DFT results

rVV10 run on monoclinic ThBrCl (P21/m, No. 11) finished: bulk modulus B = 32 GPa
r2SCAN meta-GGA run on tetragonal ordered SrS0.2Se0.8 (I4/mmm, No. 139) finished: calculated maximum bandgap in the neighbourhood of the Fermi energy = 2.680 eV, calculated HOMO-LUMO gap = 2.680 eV
HSE06 hybrid DFT run on (100) tetragonal ZnRhSr surface (P4/nmm, No. 129), 9.0 Å thick film (remark: doubtful: it includes the strain energy of another functional's geometry) finished: E_surf = 0.85 J/m²
HSE06 hybrid DFT run on hexagonal GaSc3O (P63/mmc, No. 194), tin substitutional on gallium (Sn_Ga), site fraction 1/6 finished: mean density of states in a window of roughly ±0.4 eV centred on EF = 0.657 states/eV per atom
HSEsol run on OsTe2 (Pnnm), (010) surface, 12.8 Å film finished: calculated band gap = 0.23 eV
DFT-LDA run on Hf2Zr2S7Se (P3m1), neutral Hf interstitial, 48-atom cell finished: maximum site-projected spin moment = 0.000 μ_B
HSE06 hybrid DFT run on Ni2Pt4Co3, (100) slab, ≈8-Å-thick layer with the outermost Pt substituted by Al, indices in the ordered crystal's lattice basis finished: net magnetic moment μ = 0.94 μ_B/atom
DFT (PBEsol) run on orthorhombic ordered Ba0.5Sr0.5ZrO3 (Imm2, No. 44) finished: theoretical density = 5.896 g/cm3, mean nearest-neighbour distance = 2.190 angstrom, unit cell dimension a = 5.858 angstrom, b = 8.238 angstrom, lattice parameter c = 5.875 angstrom, average bond length from Sr to its 5 closest atoms = 2.623 angstrom